DFT results

crystal & space group & theory & remark & enthalpy of formation [eV atom⁻¹] \\
\hline
Cu2As & P4/nmm, tetragonal & PET-OMat-S (machine-learned potential) & - & 0.02 \\
SrAg2GeS2Se2 & C2, monoclinic & PET-OMat-S (machine-learned potential) & - & -0.71 \\
ScIrFeGa & F-43m, cubic & HSE06 & - & -0.42 \\
Nb6C3N & R3, rhombohedral & OFR2 & doubtful: it includes the strain energy of another functional's geometry & -0.79 \\
PbGaAlTe4 & P4/nbm, tetragonal & MACE-MPA-0 (machine-learned potential) & - & -0.40 \\
ZnCd2HgSe4 & Pmm2, orthorhombic & rMS-RPBEl & - & -0.46 \\
Sr3Mg2As4 & C2/m, monoclinic & LDA & doubtful: it includes the strain energy of another functional's geometry & -1.01 \\
In3Ga2P3Sb2 & R3m, rhombohedral & r²SCAN+D3(BJ)+SOC & doubtful: it includes the strain energy of another functional's geometry & -0.22 \\
V2TaWGe8 & P-1, triclinic & r2SCAN & - & -0.05 \\
WSnS2Se2 & P-6m2, hexagonal & RPA@r²SCAN & - & -0.35 \\
TaPd & P4/mmm, tetragonal & RPA@r²SCAN & - & -0.30 \\
NaIn2GaI4 & P2/m, monoclinic & PET-MAD-S 1.6 (machine-learned potential) & - & -0.80 \\
Ir2Si & Fm-3m, cubic & HSE06 & doubtful: it includes the strain energy of another functional's geometry & -0.61 \\
AsP3O4F4 & P1 & HSE06+D3(BJ) & doubtful: it relaxed to a cell whose proportions differ from the given one's by over 8% & -1.88 \\
ZrTi2Se6 & R-3 & LDA & doubtful: it includes the strain energy of another functional's geometry & -1.19 \\
BaSrAlGe & Amm2, orthorhombic & MS-B86bl & - & -0.43 \\